As2Te3 (Pnn2) (temperature: 300, bands: hse06, carriers: holes, doping: 19) was studied in AMSET without the carriers' screening of phonons (r2SCAN's bands fitted to HSE06's, with spin-orbit coupling), where its relative contribution of polar optical phonons to hole scattering in the pure crystal at room temperature equals 72 %, its intrinsic hole–polar-phonon scattering rate at room temperature equals 26.1 per ps, its electrical conductivity σ computed with AMSET for 10¹⁹ cm⁻³ hole doping at room temperature equals 118 S/cm and its p-type Seebeck coefficient S (10¹⁹ cm⁻³, 300 K, AMSET) equals 300 μV/K.